DFT results

Task: estimate the DFT (PBEsol) result for Na5AuBrCl3 (Cm).
Answer: energy of mixing ΔE$_{mix}$ (reference states: Na$_5$AuCl$_4$ and Na$_5$AuBr$_4$, both in space group C2/m) 2.135 meV/atom